With PBEsol, we obtain for Ti4CN3 (space group R-3m) (+3% biaxial strain parallel to (0001)) a cell length a of 3.078 Å, a unit cell dimension c of 28.79 Å, a ρ of 5.178 g cm⁻³, a mean nearest-neighbour (NN) spacing of 2.138 Å, a shortest bond length from N to its first coordination sphere of 2.134 Å and a longest N bond length in the first coordination shell of 2.163 Å.

Calculations on GaInNAs (space group R3m) (at p = 1 GPa) with rVV10 yield a cell length a of 3.153 Å, a unit cell dimension c of 26.36 Å, a ρ of 6.005 g cm⁻³, a mean nearest-neighbour (NN) spacing of 2.177 Å, a shortest bond length from Ga to its first coordination sphere of 1.940 Å and a longest Ga bond length in the first coordination shell of 1.940 Å.